Calculated properties

We ran r2SCAN on Na4Np3TaN8 [R-3m] and found that its Np-6d N(EF) per eV per Np atom is 0.063, its Np-5f N(EF) per eV per Np atom is 0.48, its Ta-5d N(EF) per eV per Ta atom is 0.087 and its N-2p N(EF) per eV per N atom is 0.036.
We ran r2SCAN on MgTb2Ge2 [P4/mbm] and found that its unscreened free-electron (Drude) plasma energy is 2.68 eV, its lowest unscreened intraband plasma energy over electric-field directions is 2.34 eV, its ħω of the lowest plasmon is 14.77 eV, its solar absorptance αs (opaque) is 53 %, its daylight transmission at 10 nm thickness is 23 % and its spectral width of the indefinite-permittivity range is 0.00 eV.
We ran r²SCAN+rVV10 on C19H10O3 [P-1] and found that its shortest C–H bond length is 1.08 Å, its shortest C–O bond length is 1.23 Å and its nearest-neighbour C–C distance is 1.35 Å.
When RbTlUO4 [I4mm] is calculated with r²SCAN shifted to the HSE06 gap, the energy at which direct absorption first reaches 1 per micrometre is 4.20 eV, the calculated offset of the absorption onset above the band gap is 0.47 eV, the energy at which direct absorption first reaches 10 per micrometre is 4.65 eV, the direct-transition absorption coefficient α(589 nm) is 0.00 per μm and the ideal solar cell efficiency for a 0.5 μm thick absorber with direct absorption only is 0.0 %.
When Pt3IrSr2As4 [P-4m2] is calculated with r2SCAN, the ρλ along the worst axis is 43.9 ×10⁻¹⁶ Ω m² and the transport spin polarisation is 12 %.
We ran r2SCAN on Sn2V4CN [P-3m1] and found that its σ_abs/V for a small spherical nanoparticle in water at λ = 400–700 nm is 14 μm²/μm³ and its σ_abs/V for a small spherical nanoparticle in water at λ = 700–1350 nm is 5.4 μm²/μm³.
We ran r2SCAN on La3SbO4Cl4 [Pmm2] and found that its c-axis hole mass mh,c is 1.7 m_e, its mh* along a is 2.1 m_e and its effective mass of holes in the b direction is 9.3 m_e.
We ran r²SCAN+rVV10 on PuLi2Cs2S4 [C2/m] and found that its magnetization is 0.20 T.
When GaMgLaGe2 [P3m1] is calculated with r2SCAN, the CIE L* is 75, the color coordinate a* is 2, the b* is -5 and the C*ab is 6.
When TcCs2F6 [P-3m1] is calculated with r²SCAN shifted to the HSE06 gap, the energy at which direct absorption first reaches 1 per micrometre is 4.54 eV, the calculated offset of the absorption onset above the band gap is 0.05 eV, the energy at which direct absorption first reaches 10 per micrometre is 7.47 eV, the direct-transition absorption coefficient α(589 nm) is 0.00 per μm and the ideal solar cell efficiency for a 0.5 μm thick absorber with direct absorption only is 0.0 %.
When BiS2 [C2/m] is calculated with r²SCAN+rVV10, the average volume of bismuth atoms by Bader partitioning is 22.2 Å3 and the average volume of sulfur atoms by Bader partitioning is 28.8 Å3.
We ran r2SCAN on HfAg4F10 [I4/m] and found that its ωp is 0.49 eV, its √⟨v_F²⟩ is 0.56 ×10⁵ m/s, its electrical resistivity times electron MFP is 127 ×10⁻¹⁶ Ω m², its minimum plasma frequency is 0.30 eV, its max. plasma freq. is 0.74 eV and its figure of merit ρλ along the optimal transport axis is 61.3 ×10⁻¹⁶ Ω m².
When Np2UO6 [Immm] is calculated with r2SCAN, the crystal binding energy relative to isolated atoms is 7.16 eV/atom, the crystal density is 11.13 g/cm³ and the ΔEf with SOC is -3.689 eV/atom.
When AuTl2KO2 [Pnnm] is calculated with r2SCAN, the band gap Eg neglecting spin-orbit coupling (r2SCAN) is 0.66 eV.
We ran r2SCAN on U6CN5 [C2/m] and found that its atomic volume is 15.0 Å³/atom.
We ran r2SCAN on Tl5Ba6 [Immm] and found that its net magnetization is 0.10 μB per atom.
We ran r²SCAN+rVV10 shifted to the HSE06 gap on Rb4GeS4 [P4_2/nmc] and found that its zero-frequency electronic refractive index is 1.88, its electronic contribution to the dielectric constant is 3.54, its refractive index at 589 nm is 1.94, its static electronic birefringence is 0.012, its birefringence (λ = 589 nm) is 0.013 and its Abbe coefficient is 21.
When CePt2In [P63/mmc] is calculated with r2SCAN, the electronic density of states N(EF) with SO coupling is 1.23 per eV per atom.
When Pd8AlGe2 [C2/m] is calculated with r2SCAN, the aluminum electric field gradient (Vzz) is 1.36 ×10²¹ V/m², the aluminum electric field gradient (EFG) asymmetry parameter is 0.71, the size of the Al NMR quadrupolar coupling CQ is 4.83 MHz, the highest Al NQR frequency is 1.34 MHz, the germanium electric field gradient (Vzz) is 2.69 ×10²¹ V/m² and the germanium electric field gradient (EFG) asymmetry parameter is 0.97.
When TlAlMo2O8 [P-3m1] is calculated with r²SCAN shifted to the HSE06 gap, the index of refraction at 589 nm for light polarized perpendicular to the c-axis is 1.97 and the nc(589 nm) is 2.01.
When KCu4P3O12 [P-1] is calculated with r²SCAN+U, the shortest P–O bond length is 1.50 Å, the shortest Cu–O bond length is 1.89 Å and the shortest K–O bond length is 2.69 Å.
We ran r2SCAN on PdNi3Ti2HfAs4 [Pm] and found that its shortest Ni–As bond length is 2.32 Å, its shortest Pd–As bond length is 2.44 Å, its shortest Ti–As bond length is 2.54 Å and its shortest Hf–As bond length is 2.68 Å.
We ran r2SCAN on MoCeSrN4 [P2_1/m] and found that its electron effective mass along the b axis is 13 m_e and its electron effective mass at 14° from the a axis is 19 m_e.
We ran r²SCAN+rVV10 on cubic antiperovskite Sr3PN and found that its me* is 0.37 m_e.
We ran r2SCAN on Pt4Fe3Mo [Pmma] and found that its magnetic moment at the Mo site is -0.70 μ_B.
We ran r2SCAN on Ba3Ga2Ge4 [C2/m] and found that its ⟨ε2^inter⟩ (800–2500 nm) is 12.
We ran r2SCAN on HfTa2Nb3 [P4/mmm] and found that its interband ε2 at 3 eV is 15 and its interband ε2 at 5 eV is 18.
We ran r²SCAN+U on MoUCsO6 [Imma] and found that its magnetization is 0.075 T.
We ran r²SCAN+rVV10 shifted to the HSE06 gap on ScY2LaSe6 [R3] and found that its index of refraction at 589 nm for light polarized perpendicular to the c-axis is 2.78 and its nc(589 nm) is 2.77.
When CuAuGa4 [P4/mmm] is calculated with r2SCAN, the atomic volume is 17.3 Å³/atom.
When Hg4CaF12 [I4/mmm] is calculated with r2SCAN, the occupation n_5d per Hg atom is 9.7, the occupied Hg 5d band center relative to the Fermi level is -4.56 eV, the occupation n_2p per F atom is 5.7 and the occupied F 2p band center relative to the Fermi level is -2.66 eV.
When CaSrPCl [P3m1] is calculated with r²SCAN+rVV10 shifted to the HSE06 gap, the energy at which direct absorption first reaches 1 per micrometre is 2.79 eV, the calculated offset of the absorption onset above the band gap is 0.06 eV, the energy at which direct absorption first reaches 10 per micrometre is 2.98 eV, the direct-transition absorption coefficient α(589 nm) is 0.00 per μm and the ideal solar cell efficiency for a 0.5 μm thick absorber with direct absorption only is 7.0 %.